Calculated properties

Mg$_{2}$CdS$_{2}$Se (Cmc2$_{1}$, orthorhombic) by MS0 (remark: doubtful: it includes the strain energy of another functional's geometry) => E$_{form}$ -1.25 eV/atom
HfNb$_{2}$Zr$_{3}$GeSi$_{2}$ (Amm2, orthorhombic) by hybrid DFT (HSE06) => computed band-gap energy 0.00 eV
VAlF$_{5}$ (Immm, orthorhombic), (001)-oriented surface, 3.8 Å slab by DFT (PBEsol) (remark: doubtful: the cell isn't fully relaxed) => maximum local spin moment 2.436 Bohr magnetons
Li$_{6}$NCl$_{3}$ (P$\bar{3}$m1, trigonal), (11$\bar{2}$0)-oriented surface, 7.2 Å slab by hybrid DFT (HSE06) => computed lowest direct band-gap energy E$_{dir}$ 2.646 eV